{"formula": "LaAgTe2", "sg": "P-42_1m", "xc": "r2SCAN+rVV10", "electron DOS mass mde [m0]": 0.35, "300 K effective density of conduction-band states NC [per cm³]": 5.3e+18, "spacing of the two lowest CBs [eV]": 0.30, "hole effective mass [m0]": 0.55, "effective hole mass for density of states calculations [m0]": 0.55, "valence band effective density of states Nv at room temperature [per cm³]": 1e+19}
{"formula": "AgAsSe2", "sg": "R-3", "lab value": "AgAsSe2 (rocksalt (B1), Fm-3m): band gap 0.9 eV", "xc": "r2SCAN+rVV10", "theoretical band gap [eV]": 1.1}
{"formula": "Zn(NH3)2(NH2)Br", "sg": "P21/c", "xc": "r2SCAN+rVV10", "ΔEf [eV per atom]": -0.5}
{"formula": "C30H22N2S6", "sg": "P-1", "xc": "r2SCAN+rVV10", "electron effective mass at 2° from the a axis [m0]": 0.64, "effective mass of electrons at an angle of 2° to the crystallographic b axis [m0]": 3.4, "me* (⊥ ab) [m0]": 22}
{"formula": "Ba3BiAs", "sg": "P21/c", "xc": "r2SCAN + spin-orbit coupling", "valence-band spin splitting [meV]": 0.00, "VB spin-splitting coefficient α [eV Å]": 0.00, "conduction-band spin splitting [meV]": 0.00, "conduction band spin splitting parameter αc [eV Å]": 0.00}
{"formula": "V4FePt5", "sg": "P4/mmm", "xc": "r²SCAN", "modulus of elasticity in shear [GPa]": 139, "elastic modulus (E) [GPa]": 352, "lateral contraction ratio ν": 0.27, "density ρ [g/cm^3]": 14.7, "bulk modulus [GPa]": 253, "universal anisotropy": 0.73}
{"formula": "Ba2PdBi2", "sg": "C2/m", "xc": "r2SCAN+rVV10", "R(450 nm) [%]": 41, "R(550 nm) [%]": 42, "R(633 nm) [%]": 38, "R(650 nm) [%]": 37}
{"formula": "C9H6O4", "sg": "P2_1/c", "xc": "r2SCAN+rVV10", "nearest-neighbour bond length d(C–H) [angstrom]": 1.08, "nearest-neighbour bond length d(C–O) [angstrom]": 1.21, "C–C nearest-neighbor distance [angstrom]": 1.37}
{"formula": "V3Co4Zn", "sg": "P4/mmm", "xc": "r²SCAN", "real part of the dielectric function at 633 nm": 9.6, "Im(ε) at 633 nm": 38}
{"formula": "PtSnO4", "sg": "C2/m", "xc": "HSE", "theoretical band gap [eV]": 3.8}
{"formula": "C16H21AlClN", "sg": "P-1", "xc": "r2SCAN+rVV10", "ΔEf [eV per atom]": -0.1}
{"formula": "SrCu6Ga6", "sg": "Immm", "xc": "r²SCAN", "(ρλ)_max (worst transport axis) [×10⁻¹⁶ Ω m²]": 17.2}